Computed values

Task: estimate the DFT-PBE result for zirconium substituting for niobium (Zr_Nb) (site 2 of 2) in ordered Ta0.25Nb0.75Al3 (Pmmm, No. 47) (1 in 6).
Answer: lattice parameter along the a axis 3.865 Å, b 7.727 Å, c-axis lattice parameter 8.668 Å, average distance from the dopant site to its 12 nearest neighbors 2.868 Å and relative change in volume per atom 1.224 %

Task: estimate the DFT-r2SCAN result for antimony substituting for silicon (Sb_Si) (site 4 of 5) in TiSiC2 (Cm, No. 8) (10% Sb).
Answer: lattice parameter along the a axis 26.52 Å, b 3.221 Å, c-axis lattice parameter 5.608 Å, average distance from the dopant site to its 4 nearest neighbors 2.105 Å and relative change in volume per atom 2.074 %